LAK predicts that an O vacancy in a stack of monoclinic HfO2(010) between Mo(110) electrodes with 5.6 more O per nm² (4.3 Å from the electrode's outer plane at interface 2, in the monoclinic HfO2, at a site bonded to 4 Hf, 9.4×10¹³ per cm²) (remark: one site in one model; only metastable here; only its sign was checked against measurements) has an electron injection barrier shift (positive = EWF increase) of 0.00 eV.
r2SCAN predicts that Si on Hf's site in a stack of monoclinic HfO2(010) between W(110) electrodes with 5.6 more O per nm² (2.0 Å from the electrode's outer plane at interface 1, at a site bonded to 6 O, 9.4×10¹³ per cm²) (remark: one site in one model; includes another atom's leaving its site; includes a wider rearrangement of the stack; another form of the defect shifts it differently; only its sign was checked against measurements) has an electron injection barrier shift (positive = EWF increase) of 0.28 eV.